Simulation summary

Task: estimate the r²SCAN result for an O atom (bonded to 2 In and 1 Ga; 3.67 Å from the defect) at an O vacancy (charge 0; the missing O was bonded to 2 In and 1 Zn; nearest metals In at 1.7 Å, In at 2.0 Å, Zn at 2.6 Å, Ga at 3.4 Å and Ga at 3.7 Å) in amorphous InGaZnO4 (remark: such values missed their lab check; a learned potential made the glass).
Answer: NQCC C_Q for ¹⁷O 5.92 MHz and asymmetry parameter η of the electric field gradient tensor 0.39

Q: What does r²SCAN give for an O atom (bonded to 3 Ga; 3.50 Å from the defect) at an O vacancy (charge +2; the missing O was bonded to 2 Ga and 1 Zn; nearest metals Zn at 2.2 Å, Ga at 2.3 Å, Ga at 2.6 Å, Zn at 3.3 Å and Zn at 3.5 Å) in amorphous InGaZnO_x (In/Ga/Zn molar ratio 1/2/1) (remark: such values missed their lab check; a learned potential made the glass)?
A: The NQCC C_Q for ¹⁷O is 6.05 MHz and the asymmetry parameter η of the electric field gradient tensor is 0.13.

Q: What does LAK on r2SCAN geometries give for an O atom (bonded to 3 Ga; 3.56 Å from the defect) at an O vacancy holding two H (charge +2; as one H on metal and a hydroxyl; the missing O was bonded to 3 Ga; nearest metals Ga at 1.8 Å, Ga at 1.9 Å, Ga at 2.2 Å, Ga at 2.8 Å and Ga at 2.9 Å) in a-Ga<sub>2</sub>O<sub>3</sub> (remark: such values missed their lab check; a learned potential made the glass)?
A: The NQCC C_Q for ¹⁷O is 5.60 MHz.

Task: estimate the r²SCAN result for an O atom (bonded to 2 In, 1 Ga and 1 Zn; 3.81 Å from the defect) at an O vacancy (charge 0; the missing O was bonded to 3 In and 1 Zn; nearest metals Zn at 1.8 Å, In at 2.1 Å, In at 2.6 Å, In at 2.7 Å and Ga at 3.1 Å) in amorphous InGaZnO_x (In/Ga/Zn molar ratio 4/2/3) (remark: such values missed their lab check; a learned potential made the glass).
Answer: NQCC C_Q for ¹⁷O 1.51 MHz and asymmetry parameter η of the electric field gradient tensor 0.49

Q: What does r²SCAN give for an O atom (of a hydroxyl; neighbours Ga at 1.90 Å (which has 4 O), Ga at 1.96 Å (4 O); H at 0.995 Å; 0.99 Å from the defect) at an O vacancy holding two H (charge +2; as one H on metal and a hydroxyl; the missing O was bonded to 2 In and 1 Ga; nearest metals Ga at 1.9 Å, In at 2.1 Å, In at 2.2 Å, Ga at 3.2 Å and Ga at 3.2 Å) in amorphous InGaZnO_x (In/Ga/Zn molar ratio 1/3/2) (remark: such values missed their lab check; a learned potential made the glass)?
A: The NQCC C_Q for ¹⁷O is 6.34 MHz and the asymmetry parameter η of the electric field gradient tensor is 0.38.

Task: estimate the HSE06 on r2SCAN geometries result for an O atom (bonded to 1 Ga and 2 Zn; 2.44 Å from the defect) at interstitial H (charge +1; as a hydroxyl; nearest metals Zn at 2.4 Å, Zn at 2.4 Å, Zn at 2.5 Å, Ga at 2.6 Å and Ga at 2.7 Å) in non-crystalline Ga-Zn oxide of metal composition Ga:Zn = 1:1 (remark: such values missed their lab check; a learned potential made the glass; includes a lasting rearrangement of the glass; the sign means little, as η is near 1).
Answer: NQCC C_Q for ¹⁷O 5.28 MHz

Task: estimate the r²SCAN result for an O atom (bonded to 1 In and 2 Zn at 1.84 to 2.09 Å) in amorphous In-Ga-Zn oxide (In:Ga:Zn = 2:1:3) (defect-free, quenched sample 2) (remark: such values missed their lab check; a learned potential made the glass).
Answer: NQCC C_Q for ¹⁷O 5.56 MHz and asymmetry parameter η of the electric field gradient tensor 0.47

Task: estimate the r2SCAN with semicore states result for an O atom (bonded to 3 In at 2.09 to 2.18 Å) in amorphous InGaZnO_x (In/Ga/Zn molar ratio 10/1/1) (defect-free, quenched sample 2) (remark: such values missed their lab check; a learned potential made the glass).
Answer: NQCC C_Q for ¹⁷O 5.14 MHz

Task: estimate the r²SCAN result for an O atom (bonded to 2 In and 1 Ga; 2.70 Å from the defect) at an O vacancy (charge +2; the missing O was bonded to 2 In and 1 Ga; nearest metals In at 2.4 Å, In at 2.5 Å, Ga at 3.0 Å, In at 3.2 Å and Ga at 3.4 Å) in non-crystalline In-Ga oxide of metal composition In:Ga = 3:1 (remark: such values missed their lab check; a learned potential made the glass).
Answer: NQCC C_Q for ¹⁷O 5.72 MHz and asymmetry parameter η of the electric field gradient tensor 0.27